Calculated properties

compound; symmetry; case; theory; result
Ba5V5O14 (barium vanadium oxide); P-3m1, No. 164; (11-20) face; r²SCAN; VBM depth below vacuum 3.13 eV
Ag3BiTe3 (silver bismuth telluride); R-3, No. 148; -; r2SCAN+rVV10; "density 7.80 g/cm^3; signed distance to the hull of all other phases (positive above) 35 meV/atom; atomisation energy per atom 2.91 eV/atom"